{"formula": "thermal ALD of IrSi on Si-terminated IrSi(011) (axes b < a < c) from Ir(EtCp)(cod), then Si3H8", "case": "doses: 10 Pa for 2 s then 100 Pa for 10 s, with 5 s purges, cod: 1,5-cyclooctadiene", "xc": "a mean-field microkinetic model on rev-vdW-DF2 (worse than guessing on published processes)", "remark": "this model missed its lab check; growth from the precursor alone may be false; the model has no sink for the precursor's carbon, so any that stays limits growth; no growth of IrSi, with solid SiC favoured; that may be false, as this functional puts deposition too far uphill", "net per-cycle Ir growth at 100 °C [atoms/nm²]": 0.00, "net per-cycle Si growth at 100 °C [atoms/nm²]": 0.00, "net per-cycle Ir growth at 200 °C [atoms/nm²]": 0.00, "net per-cycle Si growth at 200 °C [atoms/nm²]": 0.00}
{"formula": "thermal ALD of Ir on Ir(111) from Ir(CH2CHCH2)3, then O2, then CH3OH", "case": "doses: 10 Pa for 2 s then 100 Pa for 10 s then 100 Pa for 10 s, with 5 s purges", "xc": "a mean-field microkinetic model on r2SCAN+rVV10//rev-vdW-DF2 (worse than guessing on published processes)", "remark": "this model missed its lab check; the precursor already loosens a ligand as it lands; the model has no sink for the precursor's carbon, so any that stays limits growth; self-limited growth, with solid C favoured", "net per-cycle Ir growth at 200 °C [atoms/nm²]": 2.0}